First-principles data

formula	system	method	remark	segregation energy from a substitutional site in bulk MoSi2 (negative if bound) [eV]
substitutional S on the Si sublattice at the (211) twin boundary in C11b MoSi₂	substitutional at a Si site 1.2 Å from the GB plane, one solute per 0.85 nm²	r2SCAN	not checked against measurements	-1.20